Simulation summary

* Si2GeSn (P3m1), neutral Si vacancy (next to 1 Ge and 3 Sn), 36-atom cell: DFT-PBEsol largest spin moment on one atom 0.000 μB
* AlNbAs2Br2 (Pm), sheet, 2 layers: HSE06@PBE (remark: doubtful) electron affinity 4.9 eV
* cubic HfOS (P213), (001) surface plane, t_film = 8.5 Å: DFT-PBEsol (remark: doubtful) shortest distance between two atoms 1.912 Å
* tetragonal Pb2SeS (P4/mmm): DFT-PBEsol volume 27 Å³ per atom
* trigonal Al3AsSb2 (P3m1), Te at the As position (site 1 of 2), with 12.5% tellurium: DFT-r2SCAN calculated widest gap near the Fermi level 0.612 eV, calculated gap between filled and empty levels 0.000 eV
* monoclinic IrCo2 (C2/c), (001) surface plane, t_film = 10.4 Å: DFT-PBE density of states within about 0.2 eV of the Fermi level 1.304 states/eV per atom, spin polarisation near the Fermi level -13.86 %, largest spin moment on one atom 1.786 μB
* hexagonal HfZr (P-6m2), neutral Hf on the Zr site, simulation box of 36 atoms: DFT-PBEsol mean outward shift of the defect site's first shell of neighbours -0.008 Å, largest shift of a host atom 0.009 Å
* Sb2S3 (C2/m): PBE+D3(BJ) calculated band gap 0.2 eV; vs observed: Sb2S3 (antimonite, Pnma): band gap = 1.7 eV
* rhombohedral MgCdS2 (R3m), (11-20) surface plane, t_film = 6.1 Å: DFT (LDA) (remark: doubtful: it includes the strain energy of another functional's geometry) surface energy 0.7 J/m²
* ZrSn2Se6, two-dimensional crystal: DFT-r2SCAN electron effective mass 0.53 electron masses
* monoclinic Ta2Nb2CN3 (C2/m): DFT-PBEsol lattice constant a 12.11 Å, lattice constant b 2.983 Å, lattice constant c 5.163 Å, density 11.84 g/cm³, mean distance to the nearest neighbour 2.192 Å, β of the conventional cell 115.2 °
* monoclinic Ga6P3SbAs2 (Pm): DFT (LDA) (remark: doubtful: the gap is so narrow that the bands may be inverted) electron effective mass 0.04 electron masses
* wurtzite InN: DFT-HSE06 calculated band gap 0.7 eV; vs observed: band gap = 0.7 eV (300 K, direct)
* tetragonal Sr2HfTiO6 (I4/m): DFT-PBE (remark: doubtful) electron effective mass 0.84 electron masses
* trigonal GaAl2 (P-3m1), Zn at the Ga position, 1/9 substitution: DFT-PBEsol lattice constant a 2.885 Å, lattice constant c 6.882 Å, mean distance from the doped site to its 12 nearest neighbours 2.845 Å, change in volume per atom -0.676 %
* monoclinic Hf4TeS3O20 (Pm): SevenNet-l3i5 (machine-learned potential) formation energy -2.2 eV per atom
* thortveitite-type Y2Si2O7, neutral O vacancy defect (site 1 of 3), simulation box of 33 atoms: DFT-PBEsol mean outward shift of the defect site's first shell of neighbours -0.044 Å, largest shift of a host atom 0.631 Å
* cubic Sc2MgO4 (Fd-3m), neutral Sc vacancy defect, simulation box of 28 atoms: AM05 net spin moment of the cell 3 μB, largest spin moment on one atom 0.453 μB
* scheelite-type LuVO4 (I41/a): DFT-PBEsol formation energy -3.0 eV per atom
* rhombohedral GaAlN2 (R3m), (11-20) surface plane, t_film = 4.7 Å: DFT-PBE ionization energy 5.3 eV
* monoclinic TiGeSi (C2/c), (010) surface plane, t_film = 8.4 Å: DFT-PBE work function 4.4 eV
* Ti2P (P-62m), neutral P vacancy (site 2 of 2), 27-atom cell, P-rich: DFT-PBE formation energy 3.8 eV
* cubic PtPdSi (F-43m): PET-OMat-S (machine-learned potential) bulk modulus 172 GPa
* chalcopyrite Ga2PAs, (110) surface plane, t_film = 9.8 Å: DFT-r2SCAN ionization energy 5.3 eV
* 1T-NbS2 (P-3m1): DFT-r2SCAN density of states within about 0.2 eV of the Fermi level 0.528 states/eV per atom, mean Fermi velocity 4.953 10⁵ m/s
* Ga2NP (R3m): PET-OMAD-S (machine-learned potential) volume 15 Å³ per atom
* B27 TiSi, (010) surface plane, t_film = 5.4 Å: DFT-PBEsol work function 4.2 eV
* orthorhombic MnZnF2Cl2 (Cmmm), (100) surface plane, t_film = 13.6 Å: DFT-PBEsol mean distance to the nearest neighbour 2.144 Å, distance between the film's outermost nuclei 12.73 Å, shortest distance between two atoms 1.967 Å
* rhombohedral Sn3S2Se4 (R3), two-dimensional crystal, 2-layer-thick film: HSE06@PBE (remark: doubtful) ionization energy 6.7 eV
* osbornite (TiN), (001) surface plane, t_film = 8.5 Å: MEAM (force field) surface energy 1.8 J/m²
* trigonal Ca2PbF6 (P-3m1): DFT-PBE volume 15 Å³ per atom
* LaPd2Sb2 (P4/nmm): DFT-PBEsol formation energy -0.9 eV per atom